DFT results

r2SCAN meta-GGA run on ordered Hf₀.₅Zr₀.₅P in P3̄m1 finished: ε_2^inter(0.5 eV) = 47, ε_2^inter(0.75 eV) = 39, ε_2^inter(1 eV) = 33, ε_2^inter(1.25 eV) = 31, ε_2^inter(1.5 eV) = 26, ε_2^inter(2 eV) = 19
r²SCAN+rVV10 run on C₁₆H₁₂CdCl₂N₄O₂ in C2/c finished: hole effective mass along [010] = 14 mₑ, hole effective mass at 5° from the a* axis = 15 mₑ
r2SCAN meta-GGA run on Ba2LaRh9 in R-3m finished: formation energy = -0.2 eV/atom
r2SCAN meta-GGA run on Ga₃CoYGe in I4mm finished: average QTAIM charge of Y = 1.62 e, average QTAIM charge of Co = -0.68 e, average QTAIM charge of Ga = 0.00 e, average QTAIM charge of Ge = -0.94 e